- 5-atom Sn cluster on clean beta-phase Si₃N₄(0001), most favorable stacked or standing-up configuration: r2SCAN+rVV10 (remark: the surface is metastable, as it has a lower form) closest Sn···Sn contact within the cluster 2.86 Å, shortest bond length to surface N 2.15 Å, q_B(cluster) 2.47 e, m_s of the cluster (Hirshfeld, net) 0.1 μB, metal–support adhesion energy of the whole cluster, with the free cluster held in its adsorbed shape (positive if bound) 12.23 eV